With r2SCAN+rVV10, we obtain for a gain peak (mostly the antisymmetric deformation of CH3 bonded to C) in the infrared difference spectrum (after less before, reacting groups only, field normal to the surface, 20 cm-1 line width) of the step O-H* + Hf(NEtMe)4 → O-Hf(NEtMe)3* + HNEtMe on Si(100)-(2×1):H,OH (one of each per dimer, OH at the same end of every dimer in a row) (1.2 nm² supercell) (remark: not checked against measurements; this method's intensities are noisy on Si and Ge, and weak ones by twofold or more; the product may have lower forms) an IR intensity gain per cell, expressed as a single line of equal peak height of 10 km/mol.

With r2SCAN+rVV10, we obtain for a gain peak (mostly the O-H stretch of weakly hydrogen-bonded OH bonded to Si; the 4th highest in wavenumber of 4 such) in the infrared difference spectrum (after less before, reacting groups only, field normal to the surface, 20 cm-1 line width) of the step O-H* + MoOCl4 → O-MoOCl3* + HCl on OH-terminated α-cristobalite SiO2(101) with 4.9 single Si-OH groups per nm² (1.6 nm² supercell) (remark: not checked against measurements; the product may have lower forms) an IR intensity gain per cell, expressed as a single line of equal peak height of 120 km/mol.